According to HISS, C interstitial near the polar-face interfaces of SiO₂ on 4H-SiC, model 3 (0.6 Å into the amorphous SiO2 from interface 2, the C face, (000-1), of 4H-SiC against SiO2, bonded to 1 C + 1 O at charge +2, bonded to 1 C + 1 H + 1 O + 1 Si at charge -2) (remark: one site in one model; includes a wider rearrangement of the stack; the same calculation in HSE06 missed its lab check) has a transition level above valence band of 4H-SiC (+2/0) of 0.83 eV.